Computed values

- vacuum-separated HfO$_{2}$ (-101) slab containing 8 cation layers and constructed from the monoclinic structure (space group P21/c), 3 H$_{2}$O adsorbed on each surface per 35 Å² cell: LDA on r2SCAN+rVV10 geometries (remark: the same calculation in r2SCAN+rVV10 missed its lab check) specific surface energy (mean of both faces, relative to the crystal and free H2O at 0 K) -0.67 J m-2, integral adsorption energy per H$_{2}$O, starting from the uncovered film (negative for exothermic uptake) -1.722 eV
- unsupported (001) nanosheet comprising 6 cationic layers of orthorhombic Pca21-ZrO$_{2}$, polar direction c, 27 Å² surface cell with 1 H⁺ attached to the negative face and 1 NH$_{2}$⁻ to the positive face: LDA on r2SCAN+rVV10 geometries (remark: not checked against measurements) specific surface energy (mean of both faces, relative to the crystal and free NH3 at 0 K) 1.42 J m-2, energy with respect to the bulk monoclinic (P21/c) phase and isolated NH$_{3}$ at 0 K 435.4 meV per cation, energy of the uncleaved crystal above the bulk monoclinic phase (space group P21/c) 40.1 meV per cation